Within r2SCAN, InAl7As7P (Cm) (at 4 GPa) is found to have a maximum distance from Al to its first-shell neighbors of 2.441 angstrom and a volume strain ε_V of -4.673 %.

Within HSE06, InGaAl8As4P6 (Pm) (+1.5% biaxial strain in the (001) plane) is found to have a maximum distance from Al to its first-shell neighbors of 2.468 angstrom and a lattice strain Δd/d_0 of the (001) planes of -0.808 %.

AlHg2CuTe4 (#31) was studied in r2SCAN, where its maximum distance from Al to its first-shell neighbors equals 2.650 angstrom.

TiNbAl6 (Cmme) (at 6 GPa) was studied in r2SCAN, where its maximum distance from Al to its first-shell neighbors equals 2.841 angstrom and its volume strain ε_V equals -4.268 %.

Al3PtY4 (#25) (-1.5% biaxial strain in the (010) plane) was studied in r2SCAN, where its maximum distance from Al to its first-shell neighbors equals 3.080 angstrom and its lattice strain Δd/d_0 of the (010) planes equals 1.362 %.

Within PBEsol, Al3Co4Ge (#47) (-1% uniaxial strain along [001]) is found to have a maximum distance from Al to its first-shell neighbors of 2.865 angstrom and a mean transverse normal strain of 0.278 %.

Within r2SCAN, Al4Cu4NiCo (#8) (at 4.5 GPa) is found to have a maximum distance from Al to its first-shell neighbors of 2.989 angstrom and a volume strain ε_V of -3.001 %.

AlMn3Ta2 (#65) (+2.4% biaxial strain in the (001) plane) was studied in PBEsol, where its maximum distance from Al to its first-shell neighbors equals 2.998 angstrom and its lattice strain Δd/d_0 of the (001) planes equals -1.689 %.